Task: estimate the PBEsol ΔSCF on HSE06 geometries result for a Ga atom (bonded to 2 O at 1.78 to 2.04 Å and 2 N at 1.91 to 1.92 Å; 2.0 Å from the defect's centre; 0.7 Å into the GaN from the interface at the Ga face (0001) of GaN) at an N vacancy (charge 0; spin moment 1 μB; 1.3 Å into the GaN from the interface at the Ga face (0001) of GaN) in a stack of SiO2 on polar-face GaN (remark: atoms' shifts narrowly missed their lab check; one small model of the interface; the mean of any spin-split line; atoms move off their sites).
Answer: Ga 2p XPS chemical shift relative to the average binding energy inside defect-free GaN 0.16 eV